DFT results

Calculations on a freestanding nanowire (growth direction [100], diameter 0.62 nm) of cubic HfN (Fm-3m) (Hf6N6 per period, 12 atoms in total) with r²SCAN (remark: not checked against measurements) yield an E − E_bulk per atom at 0 K of 1.007 eV atom⁻¹ and an effective surface energy γ_eff at 0 K (excess energy per nominal area) of 2.20 J/m².
With r²SCAN, we obtain for a free-standing 1.78 nm thick (001) film of TiSi2 (Cmcm) (10 atomic layers) (remark: not checked against measurements) an E − E_bulk per atom at 0 K of 0.163 eV atom⁻¹ and an effective surface energy γ_eff at 0 K (excess energy per nominal area) of 1.64 J/m².